According to PBEsol, BeHg₂Se₂Te (P3m1) has a density ρ of 7.267 g/cm³, a mean nearest-neighbour distance of 2.462 Å, a lattice parameter a of 4.204 Å, a cell length c of 10.39 Å and a ⟨d⟩ from the Hg site to its 4 NNs of 2.657 Å.
According to r²SCAN+rVV10, CrI₆Mn₂ (C2/m) ((001) plane strained biaxially by +0.5%) has a lattice parameter a of 7.286 Å, a lattice parameter b of 4.073 Å, a cell length c of 20.47 Å, a density ρ of 5.051 g/cm³, a mean nearest-neighbour distance of 2.856 Å and a d_min(Mn–first shell) of 2.893 Å.
At the r²SCAN+D3(BJ) level, titanium triselenide (Cmcm) (under 1 GPa pressure) shows a V/N of 21.3 Å³/atom.
According to PBEsol, Bi₂CoFeO₈ (Cmmm) has a V/N of 11.7 Å³/atom.
According to PBEsol, O₇Sc₂Sr₃ (I4/mmm) ((001) plane strained biaxially by -0.75%) has a V/N of 14.1 Å³/atom.
At the SevenNet-0 (machine-learned potential) level, Au₅Ni₄ (I4/mmm) (remark: doubtful: it relaxed to a cell whose proportions differ from the given one's by over 8%; without LO-TO splitting) shows an ω_max(Γ) of 173 1/cm.
According to PET-OMAD-S (machine-learned potential), CN₄Y₅ (I4/m) has a bulk modulus B of 152 GPa.
At the PBE0 level, BCuHgS₄Zn (I-4) (lattice fixed to that of CuZnHgBSe₄) shows a calculated Eg of 2.02 eV.
According to r2SCAN, CrFe₄Ta (P-3m1) (lattice fixed to that of TaMoFe₄) has a near-Fermi-level density of states (DOS, window half-width ≈ 0.4 eV) of 0.901 states/eV per atom, a degree of spin polarisation around EF of 24.29 % and a maximum atom-resolved spin moment of 2.535 Bohr magnetons.
At the BEEF-vdW level, HfCoAl5 (P4/mmm) shows a near-Fermi-level density of states (DOS, window half-width ≈ 0.2 eV) of 0.342 states/eV per atom.
At the LDA level, Nb₅Pt₂ (I4/mmm) shows a near-Fermi-level density of states (DOS, window half-width ≈ 0.2 eV) of 0.942 states/eV per atom.
At the LDA (VWN) level, CrCsSe₂ (R-3m) shows a maximum atom-resolved spin moment of 2.897 Bohr magnetons.
At the SOGGA level, Sc2Co3Si (P63/mmc) shows a near-Fermi-level density of states (DOS, window half-width ≈ 0.4 eV) of 0.980 states/eV per atom.
According to r2SCAN, CuGaSe₄Sn (I-4) ((001) plane strained biaxially by -2%) has a V/N of 24.6 Å³/atom.
According to WC, molybdenum (+2.4% axial strain along [001] at fixed cross-section) has a near-Fermi-level density of states (DOS, window half-width ≈ 0.2 eV) of 0.642 states/eV per atom and an average Fermi velocity of 7.653 10⁵ m/s.
According to r²SCAN+D3(BJ), Br₂IPb (C2/m) has a me* of 1.01 m₀.